{"formula": "cubic SrCaAgZn intermetallic", "sg": "F-43m, No. 216", "xc": "r²SCAN", "cell volume per atom [A^3/atom]": 27}
{"formula": "CeAuAl", "sg": "Pnma", "xc": "r²SCAN", "elastic tensor component C44 [GPa]": 44.9, "elastic tensor component C55 [GPa]": 28.8, "elastic tensor component C66 [GPa]": 26.9}
{"formula": "hexagonal BaIr4Ga6 intermetallic", "sg": "P-6m2, No. 187", "xc": "r²SCAN", "d_NN(Ir–Ga) [Å]": 2.55, "d_NN(Ba–Ga) [Å]": 3.23}
{"formula": "Ba3TmRu2O9", "sg": "P63/mmc", "xc": "r²SCAN", "number of 5p electrons per barium atom in filled states": 5.9, "barycentre of the filled part of the Ba 5p band referenced to the valence band edge E_v [eV]": -12.06, "number of 5d electrons per thulium atom in filled states": 1.3, "barycentre of the filled part of the Tm 5d band referenced to the valence band edge E_v [eV]": -3.88, "number of 4d electrons per ruthenium atom in filled states": 5.7, "barycentre of the filled part of the Ru 4d band referenced to the valence band edge E_v [eV]": -4.40}
{"formula": "K3Sb", "sg": "P63/mmc", "xc": "r2SCAN+rVV10", "n-type DOS effective mass [m₀]": 0.18, "N_c at 300 K [cm⁻³]": 1.8e+18, "CB1–CB2 separation [eV]": 1.94, "hole effective mass [m₀]": 4.2, "hole DOS effective mass [m₀]": 25, "effective density of states for holes at T = 300 K [cm⁻³]": 3.1e+21}
{"formula": "tetragonal yttrium gold antimonide (YAuSb2)", "sg": "P4/nmm, No. 129", "xc": "r²SCAN", "4d-projected local density of states at the Fermi level per eV per yttrium atom": 0.26, "5d-projected local density of states at the Fermi level per eV per gold atom": 0.072, "5s-projected local density of states at the Fermi level per eV per antimony atom": 0.029, "5p-projected local density of states at the Fermi level per eV per antimony atom": 0.38}
{"formula": "Yb2Fe3Si5", "sg": "P4/mnc", "xc": "r²SCAN", "average atomic basin volume of ytterbium from Bader analysis [Å³]": 14.1, "average atomic basin volume of iron from Bader analysis [Å³]": 12.7, "average atomic basin volume of silicon from Bader analysis [Å³]": 15.6}
{"formula": "orthorhombic Ag3ZnAl2 intermetallic", "sg": "Imma, No. 74", "xc": "r²SCAN", "d_NN(Ag–Al) [Å]": 2.78, "d_NN(Ag–Zn) [Å]": 2.80}
{"formula": "Ru5Si3", "sg": "P63/mcm", "xc": "r²SCAN", "DOS(E_F) [per eV per atom]": 0.54}
{"formula": "rhombohedral beryllium sulfide (BeS)", "sg": "R3m, No. 160", "xc": "r²SCAN", "electron mass m* in the basal (ab) plane [m₀]": 0.40, "electron effective mass along the c axis [m₀]": 21}
{"formula": "monoclinic chromium tantalum selenide (CrTaSe4)", "sg": "P2/m, No. 10", "xc": "HSE", "calculated band gap E_g [eV]": 0.0}
{"formula": "cubic YMgPtAg intermetallic", "sg": "F-43m, No. 216", "xc": "r²SCAN", "formation energy [eV per atom]": -0.7}
{"formula": "monoclinic Ti2PdZn8 intermetallic", "sg": "C2/m, No. 12", "xc": "r²SCAN", "worst-axis ρ_0λ [×10⁻¹⁶ Ω m²]": 35.1}
{"formula": "orthorhombic Ni2Pt intermetallic", "sg": "Pnma, No. 62", "xc": "r²SCAN", "worst-axis ρ_0λ [×10⁻¹⁶ Ω m²]": 13.4, "spin polarization of the current [%]": 39}
{"formula": "hexagonal Sr2Ag2AsP", "sg": "P-6m2, No. 187", "xc": "r2SCAN + SOC", "bandgap (r2SCAN, SOC included) [eV]": 0.29}
{"formula": "Y6Si2SbSe3", "sg": "C2/m", "xc": "r2SCAN+rVV10", "ε″ (interband, 3 eV)": 8.7, "ε″ (interband, 5 eV)": 7.6}